First-principles data

Within PBEsol, TiWMoHfO₈ in Pmmm (remark: doubtful: it includes the strain energy of another functional's geometry) is found to have an excess enthalpy over a mechanical mixture of Pmmm HfW₂TiO₈ and Pmmm HfMo₂TiO₈ of -3.418 meV atom⁻¹. Within LDA, an atomically thin sheet of ordered CuS₀.₅Te₀.₅ in P4mm (2-layer stack) is found to have an energy of cleavage of 0.73 J/m^2. The (110) facet of sodium thallide in Pm3̄m (16.3 Å thick film) was studied in PBE, where its surface formation energy equals 0.25 J/m^2. The (112̄0) facet of NbSi₂C₃ in P3m1 (4.7 Å thick film) was studied in LDA, where its work function equals 4.53 eV. Within r2SCAN, the point defect W_Mo (site 2 of 2) in delta-molybdenum mononitride in P6₃mc (1 in every 16 substituted) is found to have a substitutional energy of 0.44 eV. Within PBE, the (112̄0) facet of Zn₂Hg₂BeTe₅ in R3m (6.6 Å thick film) is found to have an ionization potential of 5.19 eV. Within PBE+D3(BJ), the point defect La_Hf in Pt₂HfSe₃Te₃ in P3m1 (1 in every 4 substituted) (remark: doubtful: the average over energy may be far from the value at the Fermi level itself, and can even change the other way) is found to have a density of states within about 0.4 eV of the Fermi energy of 0.262 states/eV per atom. Within PBE, the (110) facet of WGeSi in I4mm (11.5 Å thick film) is found to have a work function of 4.32 eV. An atomically thin sheet of BiSbSeTe₂ in R3m (3-layer stack) was studied in PBE+D3(BJ), where its average nearest-neighbor distance ⟨d_NN⟩ equals 3.014 Å, its thickness between the outermost atoms equals 26.92 Å and its average spacing between neighboring layers equals 9.889 Å. Within HSE06@PBE, the (112̄0) facet of wurtzite zinc monoselenide (7.9 Å thick film) is found to have a conduction band minimum below the vacuum level of 3.34 eV. Experiment gives ZnSe (F-43m) an electron affinity of 4.09 eV (approximate value). Within HSE06@PBE, CuPt-ordered GaAlAs2 in R3m is found to have a computed min. direct gap of 1.559 eV. Within r2SCAN, the (11-20) surface of AlB2P2As in P3m1 (8.3 Å film) (remark: doubtful: it includes the strain energy of another functional's geometry) is found to have a surface formation energy of 0.63 J/m^2. The point defect Hᵢ⁰ in nickel monoboride in Cmcm (B-rich limit, 24-atom supercell) was studied in LDA (remark: doubtful: it includes the strain energy of another functional's geometry), where its defect formation enthalpy ΔH_f equals 0.88 eV. MgSiTe₃ in R3m was studied in LDA (remark: doubtful: it includes the strain energy of another functional's geometry), where its ΔE_f equals -0.17 eV per atom. Within PBE+D3(BJ), indium(II) sulfide in R3m is found to have a unit cell dimension a of 3.886 Å, a lattice parameter c of 24.06 Å, a D_calc of 4.650 g/cc, an average nearest-neighbor distance ⟨d_NN⟩ of 2.534 Å and an average distance from S to its 3 nearest neighbors of 2.534 Å. When InS (Pnnm) is measured, the density is 5.18 g/cm³. Within PBE, the (110) facet of gallium monophosphide (9.6 Å thick film) (remark: doubtful: it includes the strain energy of another functional's geometry) is found to have a surface formation energy of 0.76 J/m^2. In experiments on it, the surface energy is 1.5 J/m² (single crystal, (110) face, indentation bend fracture).